Relaxed structures from a DFT study of Zn on In's site next to interstitial H in In2O3 (Ia-3)

They can include metastable forms and reference structures, such as a clean host or a free molecule. Learned potentials proposed many of the starting structures, and made any amorphous part.

A periodic cell (HIn63O96Zn, charge +1, net moment 1 μB), relaxed in HSE06:
161
Lattice="-10.1395 0 10.1395 -10.1395 0 -10.1395 0 -10.1395 -10.1395" pbc="T T T"
In -10.465 -10.137 -17.745
O -8.94 -9.025 -16.769
O -11.712 -8.943 -16.353
In -10.132 -7.611 -15.549
In -7.597 -9.803 -15.203
O -13.642 -8.945 -14.098
O -9.019 -8.58 -14.007
O -11.259 -6.645 -14.023
O -6.26 -9.02 -13.624
In -4.719 -10.133 -12.657
In -12.68 -7.609 -12.674
In -7.6 -7.609 -12.661
In -10.5 -5.065 -12.687
O -11.334 -9.029 -11.707
O -8.977 -6.197 -11.737
O -14.096 -8.576 -11.335
O -3.933 -8.598 -11.262
O -6.222 -6.596 -11.266
O -11.718 -6.264 -11.261
O -11.26 -3.505 -11.336
O -8.569 -8.935 -11.236
In -10.162 -7.61 -10.49
In -2.463 -9.815 -10.223
In -7.69 -5.371 -10.222
In -12.679 -9.798 -10.14
In -12.685 -4.727 -10.144
Zn -5.075 -7.59 -10.019
In -15.21 -7.605 -9.796
In -10.148 -2.529 -9.803
O -6.494 -8.824 -9.055
O -3.655 -6.372 -9.057
O -16.774 -8.95 -9.018
O -1.115 -8.56 -8.971
O -9.017 -6.639 -8.969
O -13.648 -6.26 -9.019
O -8.596 -3.874 -9.035
O -11.703 -1.186 -9.017
O -11.261 -8.573 -8.942
O -14.103 -3.494 -8.943
O -14.016 -9.026 -8.573
O -16.405 -6.185 -8.572
O -11.34 -3.959 -8.578
O -8.941 -1.117 -8.578
O -6.384 -5.972 -8.468
O -3.662 -9.311 -8.373
H -3.265 -9.984 -7.785
In -5.536 -10.132 -7.588
In -17.737 -7.605 -7.6
In -12.683 -7.604 -7.6
In -7.649 -7.643 -7.627
In -2.495 -7.544 -7.641
In -14.873 -5.068 -7.603
In -9.805 -5.074 -7.607
In -4.637 -5.061 -7.583
In -12.666 -2.56 -7.596
In -7.605 -2.544 -7.616
O -6.269 -4.016 -6.682
O -14.016 -1.085 -6.657
O -8.952 -9.037 -6.641
O -11.339 -6.183 -6.632
O -1.188 -6.171 -6.641
O -16.41 -3.942 -6.642
O -16.322 -8.587 -6.253
O -6.21 -8.553 -6.27
O -14.1 -6.631 -6.253
O -3.933 -6.648 -6.272
O -9.019 -3.51 -6.272
O -11.258 -1.566 -6.266
O -11.711 -8.944 -6.181
O -18.71 -6.265 -6.18
O -8.576 -6.278 -6.208
O -13.651 -3.87 -6.181
O -3.492 -3.869 -6.171
O -6.632 -1.218 -6.189
In -10.155 -7.602 -5.408
In -15.212 -2.535 -5.413
In -5.066 -2.532 -5.413
In -7.617 -9.785 -5.053
In -12.683 -5.414 -5.06
In -2.528 -5.422 -5.056
In -17.746 -4.725 -5.065
In -7.613 -4.74 -5.077
In -12.659 -0.342 -5.053
In -15.212 -7.605 -4.717
In -5.068 -7.604 -4.728
In -10.136 -2.539 -4.729
O -6.636 -6.266 -3.961
O -11.71 -3.874 -3.958
O -1.569 -3.877 -3.96
O -8.569 -1.198 -3.959
O -13.645 -8.942 -3.932
O -9.024 -8.562 -3.881
O -11.265 -6.631 -3.865
O -16.779 -6.264 -3.933
O -16.326 -3.504 -3.88
O -6.189 -3.51 -3.9
O -14.091 -1.565 -3.885
O -3.959 -1.561 -3.877
O -6.261 -9.021 -3.512
O -14.026 -6.187 -3.485
O -3.879 -6.187 -3.51
O -8.946 -3.958 -3.51
O -19.089 -3.949 -3.505
O -11.329 -1.119 -3.502
In -12.69 -7.595 -2.517
In -7.6 -7.599 -2.535
In -15.564 -5.067 -2.522
In -10.487 -5.065 -2.534
In -5.416 -5.069 -2.54
In -17.745 -2.521 -2.547
In -12.675 -2.539 -2.533
In -7.604 -2.535 -2.539
In -2.54 -2.542 -2.546
In -14.866 -0.001 -2.537
In -9.792 -0.004 -2.533
O -11.308 -9.007 -1.599
O -8.945 -6.177 -1.568
O -14.025 -3.956 -1.56
O -3.881 -3.956 -1.57
O -16.403 -1.109 -1.569
O -6.257 -1.114 -1.563
O -6.183 -6.631 -1.195
O -11.264 -3.513 -1.196
O -19.168 -1.559 -1.197
O -9.014 -1.557 -1.198
O -8.564 -8.942 -1.122
O -11.713 -6.27 -1.095
O -16.791 -3.852 -1.128
O -6.635 -3.869 -1.121
O -13.644 -1.199 -1.116
O -3.49 -1.208 -1.124
In -10.117 -7.594 -0.352
In -15.209 -2.535 -0.345
In -5.07 -2.531 -0.345
In -7.6 -5.409 -0.001
In -12.704 -4.762 -0.004
In -17.74 -0.342 -0.004
In -7.579 -0.304 -0.009
In -10.139 -2.534 0.325
O -8.579 -3.865 1.106
O -11.698 -1.201 1.106
O -9.016 -6.632 1.197
O -14.077 -3.528 1.192
O -16.319 -1.577 1.193
O -6.203 -1.533 1.19
O -11.349 -3.982 1.554
O -8.93 -1.086 1.553
In -9.787 -5.065 2.528
In -12.657 -2.533 2.529
In -7.624 -2.535 2.53
In -15.55 -0.006 2.533
In -10.492 -0.003 2.529
O -14.011 -1.124 3.498
O -9.029 -3.504 3.871
O -11.253 -1.565 3.871
O -6.655 -1.194 3.967
In -12.677 -0.341 5.075
In -10.142 -2.534 5.41
O -8.577 -1.19 6.18
O -11.334 -1.117 6.633
In -9.786 -0.001 7.593

A periodic cell (HIn63O96Zn), relaxed in HSE06:
161
Lattice="-10.1395 0 10.1395 -10.1395 0 -10.1395 0 -10.1395 -10.1395" pbc="T T T"
O -8.931 -9.024 -16.768
O -11.684 -8.935 -16.33
In -10.122 -7.6 -15.542
In -7.595 -9.798 -15.202
O -13.64 -8.942 -14.096
O -9.019 -8.577 -14.006
O -11.252 -6.637 -14.013
O -6.257 -9.02 -13.633
In -12.676 -7.606 -12.674
In -7.609 -7.604 -12.672
In -10.483 -5.07 -12.672
O -11.331 -9.027 -11.703
O -8.95 -6.187 -11.703
O -14.093 -8.577 -11.332
O -3.941 -8.586 -11.255
O -6.191 -6.633 -11.343
O -11.708 -6.267 -11.253
O -11.253 -3.506 -11.333
O -8.564 -8.947 -11.24
In -10.141 -7.61 -10.477
In -2.467 -9.819 -10.185
In -12.679 -9.798 -10.141
In -7.614 -5.413 -10.142
In -12.675 -4.725 -10.138
In -15.209 -7.604 -9.796
In -5.122 -7.613 -9.799
In -10.131 -2.544 -9.795
O -6.574 -8.958 -9.003
O -16.774 -8.949 -9.021
O -1.084 -8.57 -8.958
O -13.645 -6.262 -9.02
O -3.523 -6.344 -9.036
O -8.572 -3.88 -9.021
O -11.682 -1.194 -9.03
O -11.265 -8.576 -8.942
O -9.019 -6.645 -8.941
O -14.092 -3.503 -8.947
O -14.018 -9.023 -8.571
O -16.401 -6.185 -8.574
O -6.271 -6.183 -8.576
O -11.336 -3.951 -8.569
O -8.932 -1.118 -8.572
O -3.718 -9.194 -8.447
H -3.616 -9.936 -7.788
In -17.735 -7.603 -7.601
In -12.681 -7.602 -7.601
In -7.595 -7.621 -7.594
In -2.472 -7.568 -7.603
In -14.868 -5.061 -7.605
In -9.798 -5.073 -7.602
In -4.733 -5.088 -7.597
In -12.689 -2.518 -7.611
In -7.599 -2.539 -7.603
In -10.46 0 -7.602
O -14.027 -1.012 -6.724
O -8.967 -9.023 -6.639
O -11.342 -6.182 -6.634
O -1.176 -6.166 -6.624
O -16.408 -3.956 -6.645
O -6.265 -3.961 -6.635
O -16.314 -8.575 -6.258
O -6.214 -8.583 -6.256
O -14.097 -6.621 -6.255
O -3.937 -6.646 -6.275
O -9.026 -3.499 -6.264
O -11.262 -1.558 -6.271
O -11.724 -8.944 -6.176
O -18.704 -6.264 -6.184
O -8.58 -6.262 -6.185
O -3.508 -3.885 -6.185
O -13.655 -3.842 -6.184
O -6.634 -1.196 -6.185
In -15.228 -2.49 -5.453
In -10.146 -7.602 -5.413
In -5.072 -2.539 -5.413
In -7.606 -9.791 -5.073
In -12.682 -5.4 -5.072
In -2.539 -5.415 -5.06
In -17.739 -4.717 -5.075
In -7.61 -4.728 -5.067
In -12.688 -0.334 -5.089
In -15.209 -7.601 -4.718
In -5.076 -7.623 -4.749
In -10.142 -2.527 -4.73
O -16.778 -6.261 -3.956
O -6.632 -6.264 -3.958
O -11.709 -3.87 -3.961
O -1.568 -3.877 -3.953
O -8.572 -1.193 -3.954
O -13.644 -8.945 -3.92
O -9.025 -8.567 -3.877
O -11.262 -6.628 -3.873
O -16.321 -3.491 -3.888
O -6.188 -3.504 -3.876
O -14.097 -1.559 -3.907
O -3.957 -1.566 -3.877
O -6.263 -9.027 -3.495
O -14.018 -6.185 -3.495
O -3.879 -6.191 -3.511
O -19.085 -3.955 -3.505
O -8.95 -3.95 -3.505
O -11.337 -1.11 -3.512
In -12.679 -7.593 -2.524
In -7.597 -7.603 -2.541
In -15.562 -5.058 -2.547
In -10.484 -5.064 -2.538
In -5.412 -5.071 -2.537
In -17.742 -2.532 -2.543
In -12.679 -2.532 -2.549
In -7.604 -2.535 -2.532
In -2.539 -2.544 -2.536
In -14.865 -0.001 -2.541
In -9.794 -0.006 -2.527
In -4.724 -0.004 -2.521
O -11.32 -9.012 -1.588
O -8.944 -6.182 -1.571
O -14.017 -3.957 -1.572
O -3.88 -3.953 -1.561
O -16.4 -1.12 -1.567
O -6.259 -1.115 -1.568
O -6.183 -6.636 -1.194
O -11.265 -3.505 -1.2
O -19.161 -1.567 -1.192
O -9.023 -1.566 -1.195
O -8.566 -8.947 -1.119
O -11.705 -6.265 -1.109
O -16.78 -3.878 -1.12
O -6.636 -3.877 -1.118
O -13.645 -1.199 -1.126
O -3.494 -1.198 -1.119
In -10.117 -7.598 -0.351
In -15.209 -2.543 -0.347
In -5.082 -2.525 -0.323
In -7.6 -5.41 -0.002
In -12.686 -4.743 -0.004
In -17.737 -0.347 -0.003
In -7.589 -0.345 0.018
In -10.15 -2.533 0.336
O -8.59 -3.878 1.105
O -11.726 -1.204 1.115
O -9.014 -6.635 1.196
O -14.1 -3.545 1.19
O -16.314 -1.574 1.194
O -6.226 -1.582 1.194
O -11.348 -3.972 1.559
O -8.97 -1.111 1.562
In -9.786 -5.064 2.53
In -12.679 -2.548 2.535
In -7.617 -2.536 2.524
In -15.551 -0.004 2.536
In -10.498 -0.003 2.538
Zn -5.691 -0.068 2.59
O -14.016 -1.124 3.503
O -9.032 -3.507 3.873
O -11.263 -1.571 3.877
O -6.681 -1.217 3.969
In -12.679 -0.347 5.078
In -10.141 -2.535 5.413
O -8.58 -1.191 6.188
O -11.337 -1.117 6.641
In -9.785 -0.002 7.595

A periodic cell (HIn63O96Zn, charge +1, net moment 1 μB), relaxed in DD-r2SCAN (23.2% exact exchange):
161
Lattice="-10.079 0 10.079 -10.079 0 -10.079 0 -10.079 -10.079" pbc="T T T"
In -10.403 -10.075 -17.638
O -8.887 -8.973 -16.667
O -11.648 -8.886 -16.255
In -10.074 -7.566 -15.454
In -7.552 -9.744 -15.11
O -13.561 -8.888 -14.015
O -8.969 -8.528 -13.919
O -11.19 -6.606 -13.935
O -6.225 -8.969 -13.541
In -4.692 -10.074 -12.581
In -12.605 -7.563 -12.596
In -7.552 -7.565 -12.582
In -10.438 -5.035 -12.61
O -8.924 -6.16 -11.67
O -11.27 -8.978 -11.636
O -14.016 -8.524 -11.266
O -11.189 -3.483 -11.267
O -8.518 -8.879 -11.163
O -3.91 -8.548 -11.198
O -6.181 -6.56 -11.194
O -11.649 -6.228 -11.189
In -10.103 -7.565 -10.426
In -2.447 -9.757 -10.163
In -7.648 -5.338 -10.166
In -12.604 -9.74 -10.077
In -12.609 -4.699 -10.081
Zn -5.041 -7.554 -9.958
In -15.12 -7.559 -9.735
In -10.086 -2.514 -9.741
O -16.675 -8.893 -8.964
O -6.453 -8.77 -9.003
O -3.643 -6.334 -9.005
O -13.565 -6.225 -8.965
O -8.54 -3.851 -8.979
O -11.636 -1.18 -8.962
O -11.19 -8.521 -8.884
O -1.107 -8.509 -8.914
O -8.963 -6.6 -8.913
O -14.02 -3.473 -8.884
O -13.93 -8.974 -8.518
O -16.309 -6.144 -8.518
O -11.272 -3.937 -8.524
O -8.886 -1.108 -8.523
O -6.351 -5.934 -8.416
O -3.643 -9.249 -8.331
H -3.239 -9.914 -7.747
In -17.632 -7.558 -7.551
In -12.607 -7.558 -7.552
In -7.606 -7.605 -7.582
In -2.483 -7.495 -7.597
In -14.784 -5.038 -7.555
In -9.745 -5.043 -7.559
In -7.557 -2.527 -7.566
In -5.499 -10.072 -7.54
In -4.61 -5.025 -7.531
In -12.59 -2.544 -7.547
O -8.897 -8.988 -6.597
O -11.271 -6.143 -6.59
O -1.184 -6.132 -6.6
O -6.228 -3.984 -6.632
O -16.314 -3.921 -6.6
O -13.932 -1.076 -6.614
O -16.223 -8.532 -6.216
O -6.17 -8.501 -6.234
O -14.018 -6.591 -6.216
O -3.914 -6.607 -6.235
O -8.519 -6.243 -6.17
O -8.967 -3.489 -6.233
O -11.188 -1.556 -6.227
O -11.64 -8.888 -6.139
O -18.6 -6.229 -6.137
O -13.569 -3.844 -6.138
O -3.466 -3.842 -6.127
O -6.595 -1.208 -6.146
In -10.092 -7.555 -5.372
In -15.121 -2.519 -5.376
In -5.038 -2.517 -5.378
In -7.57 -9.727 -5.02
In -12.607 -5.38 -5.027
In -2.513 -5.388 -5.023
In -17.64 -4.699 -5.032
In -7.565 -4.71 -5.044
In -12.584 -0.338 -5.021
In -15.121 -7.559 -4.688
In -5.038 -7.558 -4.699
In -10.076 -2.524 -4.698
O -13.563 -8.886 -3.91
O -8.972 -8.51 -3.853
O -16.678 -6.229 -3.908
O -6.597 -6.231 -3.938
O -1.559 -3.851 -3.936
O -11.64 -3.848 -3.934
O -16.225 -3.483 -3.851
O -6.149 -3.488 -3.867
O -14.01 -1.555 -3.856
O -8.518 -1.193 -3.934
O -11.194 -6.591 -3.837
O -3.938 -1.552 -3.849
O -6.225 -8.97 -3.488
O -13.94 -6.146 -3.461
O -3.854 -6.146 -3.486
O -18.972 -3.928 -3.48
O -8.89 -3.937 -3.486
O -11.264 -1.109 -3.478
In -7.553 -7.553 -2.517
In -12.613 -7.549 -2.501
In -15.47 -5.039 -2.502
In -10.423 -5.034 -2.515
In -5.383 -5.037 -2.521
In -17.638 -2.505 -2.529
In -12.6 -2.523 -2.515
In -7.558 -2.52 -2.52
In -2.525 -2.527 -2.529
In -14.777 0 -2.519
In -9.734 -0.004 -2.514
O -11.241 -8.954 -1.59
O -8.889 -6.137 -1.556
O -3.855 -3.935 -1.558
O -16.307 -1.099 -1.558
O -6.221 -1.104 -1.55
O -13.939 -3.935 -1.548
O -6.143 -6.592 -1.188
O -11.196 -3.491 -1.187
O -19.056 -1.551 -1.189
O -8.962 -1.548 -1.189
O -8.511 -8.887 -1.11
O -11.643 -6.235 -1.082
O -16.69 -3.827 -1.115
O -6.595 -3.844 -1.106
O -13.563 -1.193 -1.104
O -3.469 -1.204 -1.112
In -10.055 -7.549 -0.348
In -15.118 -2.519 -0.34
In -5.039 -2.516 -0.338
In -7.554 -5.375 0.002
In -12.631 -4.735 -0.001
In -17.634 -0.34 -0.001
In -7.532 -0.301 -0.006
In -10.079 -2.519 0.326
O -8.529 -3.84 1.1
O -11.628 -1.196 1.1
O -8.965 -6.593 1.195
O -13.997 -3.504 1.191
O -16.219 -1.566 1.191
O -6.161 -1.525 1.189
O -11.285 -3.962 1.548
O -8.873 -1.075 1.547
In -9.729 -5.034 2.517
In -12.582 -2.517 2.517
In -7.577 -2.52 2.518
In -15.457 -0.004 2.522
In -10.429 -0.004 2.517
O -13.925 -1.114 3.479
O -8.978 -3.482 3.849
O -11.183 -1.555 3.849
O -6.616 -1.189 3.949
In -12.602 -0.338 5.047
In -10.081 -2.518 5.38
O -8.525 -1.185 6.143
O -11.269 -1.108 6.597
In -9.727 0 7.549

A periodic cell (HIn63O96Zn), relaxed in DD-r2SCAN (23.2% exact exchange):
161
Lattice="-10.079 0 10.079 -10.079 0 -10.079 0 -10.079 -10.079" pbc="T T T"
In -10.399 -10.077 -17.636
O -8.877 -8.971 -16.668
O -11.619 -8.878 -16.233
In -10.062 -7.554 -15.448
In -7.55 -9.739 -15.111
O -13.557 -8.885 -14.014
O -8.967 -8.524 -13.921
O -11.181 -6.597 -13.926
O -6.222 -8.968 -13.552
In -12.6 -7.559 -12.598
In -7.562 -7.558 -12.595
In -10.419 -5.039 -12.596
O -11.265 -8.974 -11.633
O -8.892 -6.147 -11.633
O -14.012 -8.524 -11.267
O -6.147 -6.595 -11.275
O -11.182 -3.483 -11.267
O -8.512 -8.89 -11.17
O -3.918 -8.534 -11.193
O -11.637 -6.23 -11.183
In -10.079 -7.563 -10.413
In -2.452 -9.759 -10.127
In -12.603 -9.739 -10.08
In -7.565 -5.38 -10.08
In -12.599 -4.697 -10.077
In -15.118 -7.558 -9.738
In -5.087 -7.572 -9.735
In -10.071 -2.528 -9.737
O -16.675 -8.892 -8.97
O -6.54 -8.903 -8.951
O -3.5 -6.304 -8.986
O -13.563 -6.226 -8.969
O -8.52 -3.853 -8.97
O -11.616 -1.186 -8.977
O -11.194 -8.523 -8.887
O -1.079 -8.518 -8.903
O -8.967 -6.604 -8.886
O -14.01 -3.482 -8.891
O -13.932 -8.971 -8.52
O -16.305 -6.145 -8.523
O -6.234 -6.144 -8.523
O -11.27 -3.927 -8.517
O -8.878 -1.107 -8.521
O -3.707 -9.131 -8.404
H -3.599 -9.868 -7.747
In -17.629 -7.557 -7.556
In -12.605 -7.555 -7.556
In -2.457 -7.518 -7.559
In -4.705 -5.056 -7.552
In -14.78 -5.03 -7.56
In -9.739 -5.042 -7.557
In -12.616 -2.501 -7.566
In -7.554 -2.523 -7.558
In -7.549 -7.576 -7.549
O -13.947 -1 -6.685
O -8.91 -8.971 -6.599
O -11.276 -6.14 -6.595
O -1.17 -6.124 -6.583
O -16.313 -3.934 -6.606
O -6.23 -3.939 -6.595
O -16.214 -8.523 -6.223
O -6.169 -8.534 -6.224
O -14.016 -6.581 -6.221
O -3.915 -6.605 -6.24
O -8.976 -3.476 -6.23
O -11.195 -1.547 -6.235
O -11.654 -8.887 -6.137
O -18.591 -6.228 -6.144
O -8.528 -6.226 -6.146
O -3.487 -3.858 -6.145
O -13.573 -3.815 -6.144
O -6.595 -1.19 -6.145
In -10.085 -7.556 -5.38
In -15.138 -2.473 -5.421
In -5.041 -2.522 -5.38
In -12.613 -0.329 -5.059
In -7.56 -9.732 -5.044
In -12.606 -5.365 -5.043
In -2.523 -5.381 -5.029
In -17.632 -4.688 -5.044
In -7.564 -4.699 -5.037
In -15.118 -7.554 -4.691
In -5.044 -7.577 -4.723
In -10.082 -2.51 -4.703
O -13.562 -8.888 -3.901
O -8.973 -8.514 -3.852
O -16.678 -6.225 -3.934
O -6.592 -6.228 -3.939
O -1.558 -3.851 -3.932
O -11.639 -3.843 -3.941
O -16.219 -3.469 -3.862
O -6.148 -3.481 -3.851
O -3.937 -1.555 -3.851
O -14.016 -1.548 -3.882
O -8.52 -1.187 -3.933
O -11.192 -6.587 -3.849
O -6.228 -8.975 -3.475
O -3.854 -6.15 -3.49
O -13.931 -6.143 -3.475
O -18.968 -3.933 -3.484
O -8.894 -3.927 -3.484
O -11.272 -1.097 -3.491
In -7.552 -7.556 -2.526
In -12.603 -7.546 -2.51
In -15.467 -5.028 -2.53
In -10.42 -5.032 -2.523
In -5.378 -5.039 -2.522
In -17.635 -2.516 -2.527
In -12.604 -2.515 -2.534
In -7.559 -2.518 -2.516
In -2.524 -2.527 -2.521
In -14.777 0.001 -2.526
In -9.736 -0.004 -2.512
In -4.697 -0.002 -2.507
O -11.253 -8.959 -1.58
O -8.887 -6.14 -1.563
O -13.931 -3.934 -1.563
O -3.854 -3.931 -1.553
O -16.304 -1.11 -1.558
O -6.224 -1.104 -1.559
O -6.143 -6.595 -1.189
O -11.195 -3.482 -1.195
O -19.049 -1.556 -1.187
O -8.971 -1.556 -1.189
O -8.514 -8.89 -1.11
O -11.634 -6.228 -1.1
O -16.679 -3.851 -1.11
O -6.596 -3.85 -1.109
O -13.563 -1.192 -1.117
O -3.473 -1.192 -1.11
In -10.057 -7.551 -0.35
In -15.118 -2.526 -0.344
In -5.05 -2.508 -0.32
In -7.555 -5.376 -0.002
In -12.61 -4.713 -0.004
In -17.632 -0.343 -0.003
In -7.544 -0.341 0.019
In -10.09 -2.517 0.334
O -8.537 -3.851 1.095
O -11.656 -1.198 1.106
O -8.965 -6.595 1.191
O -14.019 -3.521 1.186
O -16.214 -1.563 1.189
O -6.182 -1.569 1.191
O -11.282 -3.95 1.55
O -8.913 -1.101 1.553
In -9.727 -5.032 2.515
In -12.603 -2.531 2.52
In -7.571 -2.519 2.509
In -15.458 -0.002 2.521
In -10.435 -0.001 2.523
Zn -5.652 -0.066 2.575
O -13.93 -1.113 3.482
O -8.98 -3.484 3.848
O -11.193 -1.561 3.853
O -6.643 -1.211 3.948
In -12.603 -0.342 5.047
In -10.079 -2.518 5.38
O -8.528 -1.185 6.149
O -11.271 -1.106 6.602
In -9.726 0 7.549

A periodic cell (HIn63O96Zn, charge +1, net moment 1 μB), relaxed in HSEsol:
161
Lattice="-10.0584 0 10.0584 -10.0584 0 -10.0584 0 -10.0584 -10.0584" pbc="T T T"
In -10.381 -10.055 -17.601
O -8.865 -8.956 -16.631
O -11.617 -8.868 -16.217
In -10.05 -7.55 -15.422
In -7.535 -9.727 -15.079
O -13.533 -8.87 -13.985
O -8.948 -8.512 -13.89
O -11.166 -6.59 -13.905
O -6.213 -8.949 -13.514
In -12.578 -7.547 -12.57
In -7.538 -7.547 -12.556
In -10.415 -5.023 -12.583
In -4.683 -10.048 -12.549
O -11.246 -8.958 -11.611
O -8.902 -6.144 -11.639
O -13.986 -8.508 -11.244
O -3.91 -8.522 -11.163
O -6.168 -6.544 -11.176
O -11.624 -6.215 -11.167
O -11.17 -3.476 -11.246
O -8.502 -8.859 -11.14
In -10.081 -7.546 -10.402
In -12.577 -9.72 -10.057
In -2.448 -9.733 -10.134
In -7.623 -5.328 -10.131
In -12.585 -4.689 -10.061
Zn -5.038 -7.517 -9.92
In -15.089 -7.544 -9.715
In -10.068 -2.507 -9.724
O -6.438 -8.749 -8.987
O -3.621 -6.326 -8.989
O -8.53 -3.839 -8.962
O -16.639 -8.876 -8.946
O -11.169 -8.504 -8.866
O -1.101 -8.493 -8.893
O -8.948 -6.583 -8.891
O -13.54 -6.212 -8.946
O -13.993 -3.466 -8.867
O -11.611 -1.179 -8.943
O -13.901 -8.956 -8.502
O -16.276 -6.133 -8.502
O -11.252 -3.929 -8.509
O -8.868 -1.105 -8.509
O -6.325 -5.936 -8.411
O -3.629 -9.236 -8.301
H -3.242 -9.917 -7.705
In -7.582 -7.574 -7.565
In -2.474 -7.485 -7.578
In -7.546 -2.524 -7.555
In -5.49 -10.046 -7.527
In -17.595 -7.545 -7.536
In -12.582 -7.542 -7.537
In -14.755 -5.027 -7.54
In -9.728 -5.033 -7.544
In -4.601 -5.028 -7.527
In -12.564 -2.54 -7.533
O -8.876 -8.964 -6.586
O -11.253 -6.131 -6.575
O -1.18 -6.119 -6.584
O -6.227 -3.997 -6.635
O -16.28 -3.911 -6.586
O -13.897 -1.069 -6.603
O -16.189 -8.522 -6.203
O -6.159 -8.482 -6.22
O -13.991 -6.576 -6.203
O -3.901 -6.596 -6.223
O -8.511 -6.23 -6.152
O -8.949 -3.482 -6.221
O -11.165 -1.552 -6.215
O -11.617 -8.87 -6.127
O -18.56 -6.217 -6.126
O -13.543 -3.835 -6.126
O -3.469 -3.838 -6.119
O -6.579 -1.216 -6.135
In -10.074 -7.54 -5.362
In -15.09 -2.512 -5.366
In -5.024 -2.513 -5.368
In -7.557 -9.706 -5.012
In -12.582 -5.37 -5.017
In -2.508 -5.377 -5.015
In -17.604 -4.688 -5.022
In -7.555 -4.705 -5.033
In -12.556 -0.337 -5.009
In -15.091 -7.544 -4.677
In -5.026 -7.543 -4.689
In -10.055 -2.519 -4.689
O -13.537 -8.868 -3.897
O -16.644 -6.216 -3.901
O -6.582 -6.219 -3.929
O -11.615 -3.84 -3.926
O -1.556 -3.842 -3.93
O -6.139 -3.484 -3.87
O -13.98 -1.551 -3.85
O -8.501 -1.191 -3.927
O -8.954 -8.494 -3.845
O -11.174 -6.578 -3.828
O -16.193 -3.476 -3.843
O -3.932 -1.546 -3.841
O -6.212 -8.951 -3.483
O -13.912 -6.134 -3.455
O -3.846 -6.135 -3.481
O -18.934 -3.919 -3.476
O -8.871 -3.928 -3.479
O -11.24 -1.108 -3.47
In -12.591 -7.532 -2.49
In -7.538 -7.539 -2.513
In -15.439 -5.026 -2.498
In -10.402 -5.025 -2.511
In -5.372 -5.028 -2.518
In -17.603 -2.5 -2.524
In -12.574 -2.519 -2.51
In -7.543 -2.514 -2.517
In -2.52 -2.52 -2.524
In -14.747 0 -2.514
In -9.714 -0.003 -2.509
O -11.222 -8.936 -1.582
O -8.869 -6.126 -1.553
O -3.848 -3.924 -1.556
O -16.274 -1.098 -1.554
O -13.909 -3.927 -1.545
O -6.21 -1.102 -1.548
O -6.131 -6.577 -1.186
O -11.172 -3.485 -1.185
O -19.017 -1.546 -1.188
O -8.942 -1.542 -1.187
O -8.496 -8.869 -1.109
O -11.615 -6.222 -1.081
O -16.655 -3.818 -1.113
O -6.581 -3.836 -1.11
O -13.536 -1.191 -1.103
O -3.464 -1.197 -1.11
In -10.035 -7.534 -0.347
In -15.086 -2.515 -0.34
In -5.029 -2.51 -0.339
In -7.538 -5.364 0.001
In -12.601 -4.724 -0.001
In -17.598 -0.339 -0.002
In -7.517 -0.298 -0.006
In -10.057 -2.513 0.325
O -8.51 -3.831 1.097
O -11.603 -1.193 1.098
O -8.945 -6.578 1.192
O -13.966 -3.5 1.187
O -16.187 -1.564 1.188
O -6.15 -1.519 1.185
O -11.26 -3.951 1.544
O -8.855 -1.074 1.542
In -9.708 -5.024 2.511
In -12.557 -2.513 2.511
In -7.561 -2.513 2.512
In -15.425 -0.007 2.515
In -10.406 -0.002 2.512
O -13.896 -1.114 3.473
O -8.958 -3.475 3.84
O -11.162 -1.551 3.84
O -6.598 -1.185 3.939
In -12.577 -0.336 5.038
In -10.061 -2.513 5.368
O -8.51 -1.183 6.129
O -11.247 -1.105 6.582
In -9.71 0 7.534
